Simulation summary

Compound; Space group; Case; Theory; Remark; ¹⁷O quadrupolar coupling constant CQ [MHz]; Voronoi spin population of the atom [electrons]
monoclinic HfO₂; P2₁/c, monoclinic; La at the Hf position, charge +2, spin 3/2, about C1 symmetry, nucleus: O with 3 Hf at 2.13 to 2.28 Å and 1 O at 2.37 Å, with the most spin; r2SCAN on HSE06 geometries; a lower, rearranged state exists; -11.7; 0.681